Calculations on a Si atom (bonded to 4 C at 1.87 to 1.96 Å; 2.5 Å from the defect's centre; 0.7 Å into the 4H-SiC from the interface at the Si face (0001) of 4H-SiC) at interstitial H (charge +1; 1.1 Å into the amorphous SiO2 from the interface at the Si face (0001) of 4H-SiC) in a stack of nitrided SiO2 film on the polar 4H-SiC surfaces with HSE06 ΔSCF (remark: atoms' shifts narrowly missed their lab check; one small model of the interface; the frozen core made Si's shifts 12% too large in test molecules) yield an E_B(Si 2p) − ⟨E_B⟩(Si 2p inside defect-free 4H-SiC) of 0.70 eV.
With HSE06 ΔSCF, we obtain for a Si atom (bonded to 3 O at 1.62 to 1.65 Å and 1 Si at 2.56 Å; 1.3 Å from the defect's centre; 1.7 Å into the amorphous SiO2 from the interface) at an O vacancy (charge 0; 2.2 Å into the amorphous SiO2 from the interface) in a stack of SiO2 on Si0.75Ge0.25(001) strained to Si (remark: atoms' shifts narrowly missed their lab check; one small model of the interface; the alloy is an ordered stand-in; the frozen core made Si's shifts 12% too large in test molecules) an E_B(Si 2p, with defect) − E_B(Si 2p, same atom without defect) of -0.53 eV.
Calculations on a Si atom (bonded to 1 H at 1.45 Å and 3 O at 1.59 to 1.69 Å; bonded to the added H; 2.3 Å into the amorphous SiO2 from the SiO2/Hf0.5Zr0.5O2 interface nearest the channel's lower face) at interstitial H (charge -1; 2.5 Å into the amorphous SiO2 from the SiO2/Hf0.5Zr0.5O2 interface nearest the channel's lower face) in a stack of Hf0.5Zr0.5O2/SiO2 bilayer on (001) silicon with PBEsol ΔSCF on HSE06 geometries (remark: atoms' shifts narrowly missed their lab check; one small model of the interface; atoms move off their sites; the frozen core made Si's shifts 12% too large in test molecules) yield an E_B(Si 2p, with defect) − E_B(Si 2p, same atom without defect) of -1.11 eV, a ΔE_B^initial(Si 2p) vs. the same atom without the defect of -1.05 eV and a ΔE_B^final(Si 2p), screening term only, vs. the same atom without the defect of -0.06 eV.
With PBEsol ΔSCF on HSE06 geometries, we obtain for a Si atom (bonded to 3 O at 1.58 to 1.69 Å and 1 F at 1.61 Å; bonded to the added F; 0.3 Å into the amorphous SiO2 from the interface) at an O vacancy with added H and F (charge +2; 0.3 Å into the amorphous InGaZnO4 from the interface) in a stack of non-crystalline SiO2 layer over a non-crystalline InGaZnO4 underlayer (remark: atoms' shifts narrowly missed their lab check; one small model of the interface; includes a wider rearrangement of the stack; the frozen core made Si's shifts 12% too large in test molecules) a silicon 2p binding energy minus its average over the interior of the amorphous SiO2 lacking the defect of 0.78 eV, a silicon 2p chemical shift excluding final-state screening, referred to the average photoemission line inside the amorphous SiO2 film without the defect of 1.08 eV and a core-hole relaxation contribution to the Si 2p chemical shift vs. the defect-free a-SiO2 interior average of -0.30 eV.
Calculations on a Si atom (bonded to 3 Si at 2.35 to 2.42 Å; 2.1 Å from the defect's centre; 2.0 Å into the Si from the interface) at a Si vacancy (charge -2; 3.4 Å into the Si from the interface) in a stack of heteroepitaxial Si0.5Ge0.5 on Si(001) constrained to the substrate's in-plane lattice constant with r2SCAN ΔSCF on HSE06 geometries (remark: atoms' shifts narrowly missed their lab check; one small model of the interface; the frozen core made Si's shifts 12% too large in test molecules; includes this model's interface dipole) yield a Si 2p core-level shift relative to the mean binding energy inside defect-free Si0.5Ge0.5 of -0.91 eV.
With PBEsol ΔSCF on HSE06 geometries, we obtain for a Si atom (bonded to 1 O at 1.67 Å, 1 C at 1.86 Å, 1 Si at 2.32 Å and 1 Ge at 2.33 Å; bonded to the added C; 0.7 Å into the Si0.75Ge0.25 from the Si0.75Ge0.25/SiO2 interface at the channel's upper face) at a Si dangling bond (backed by one Ge, one O and one Si) with added CH3 (charge 0; 0.2 Å into the amorphous SiO2 from the Si0.75Ge0.25/SiO2 interface at the channel's upper face) in a stack of HfO2/SiO2 on s-Si0.75Ge0.25(001) (pseudomorphic to Si) (remark: atoms' shifts narrowly missed their lab check; one small model of the interface; the alloy is an ordered stand-in; the frozen core made Si's shifts 12% too large in test molecules) a Si 2p core-level shift relative to the mean binding energy inside defect-free Si0.75Ge0.25 of 0.81 eV, an initial-state Si 2p CLS vs. the mean line of the defect-free Si0.75Ge0.25 interior of 0.23 eV and a Si 2p core-level shift due to final-state screening, measured from the interior average of the Si0.75Ge0.25 with the defect absent of 0.58 eV.
Calculations on a Si atom (bonded to 4 N at 1.72 to 1.94 Å; 0.0 Å from the defect's centre; 0.6 Å into the amorphous Si3N4 from the interface at the N face (000-1) of GaN) at a Si dangling bond (backed by three N) (charge +1; 0.6 Å into the amorphous Si3N4 from the interface at the N face (000-1) of GaN) in a stack of Si3N4 on the polar faces of GaN with HSE06 ΔSCF (remark: atoms' shifts narrowly missed their lab check; one small model of the interface; the frozen core made Si's shifts 12% too large in test molecules) yield a silicon 2p binding energy minus its average over the interior of the amorphous Si3N4 lacking the defect of 0.79 eV.
Calculations on a Si atom (bonded to 1 H at 1.60 Å and 3 Si at 2.34 to 2.35 Å; bonded to the added H; 8.8 Å into the Si from the other interface) at interstitial H (charge +1; 8.0 Å into the Si from the interface) in a stack of Si(001)–Si4O5N2 interface with HSE06 ΔSCF (remark: atoms' shifts narrowly missed their lab check; one small model of the interface; the frozen core made Si's shifts 12% too large in test molecules) yield an E_B(Si 2p, with defect) − E_B(Si 2p, same atom without defect) of 1.10 eV.